Calculations on gaseous Si(CH2Ph)Cl3⁺ (doublet, cation of: (benzyl)trichlorosilane) with ωB97X-D3(BJ) yield a zero-point energy correction of 3.401 eV.